DFT results

With PBEsol, we obtain for a (001)-oriented IrZr surface [Cmcm, orthorhombic] (thickness t = 4.3 Å) a surface energy γ of 1.98 J m⁻².